First-principles data

We ran HSE06 on r²SCAN geometries on an O atom (bonded to 2 In and 1 Ga; 3.16 Å from the defect) at interstitial H (charge -1; as H on metal; nearest metals Ga at 1.6 Å, Zn at 3.0 Å, In at 3.0 Å, Zn at 3.1 Å and Ga at 3.2 Å) in amorphous InGaZnO₄ cooled from the melt at 270 K/ps (remark: such values missed their lab check; a learned potential made the glass; usually not the lowest form at this charge; includes a lasting rearrangement of the glass) and found that its ¹⁷O quadrupolar coupling constant C_Q is 6.28 MHz.